Calculated properties

| Compound | Case | Method | Remark | Result |
|---|---|---|---|---|
| chlorinated m-HfO₂(1̄11) with 2.3 singly coordinated and 6.9 bridging Cl per nm² | recoil ejection of O from the surface, kick 50° from the outward normal at a random open azimuth to the O atom with 3 O-Hf bonds to the surface, 2.20 Å below the highest atom, 1.31 nm² cell at 0 K | r2SCAN+rVV10 on r2SCAN geometries | not checked against measurements | energy required to fully detach neutral O without re-optimisation of any atomic positions 9.35 eV |
| O/Ge(100) at a coverage of 6.3 nm⁻² (substrate initially bare with p(2×2) buckled dimers) | recoil ejection of GeO from the surface, kick along the outward normal to the group GeO as a whole with ligands that it shared with its neighbours, which has 1 Ge-O and 1 O-Ge bonds to the surface and whose Ge is outermost, 1.28 nm² cell at 0 K | r2SCAN | this method missed its lab check on differences between elements' cohesive energies | frozen-fragment dissociation energy for loss of neutral GeO 5.75 eV |
| initially bare Si(100), with buckled dimers (p(2×2)), then modified (added HCl: 1.7 per nm²) | recoil ejection of H from the surface, kick along the outward normal to the H atom, which has 1 H-Si bond to the surface and lies 0.51 Å below the highest atom, 1.18 nm² cell at 0 K | RPBE on r2SCAN geometries | the same calculation in r2SCAN missed its lab check on differences between elements' cohesive energies | energy required to fully detach neutral H without re-optimisation of any atomic positions 3.34 eV |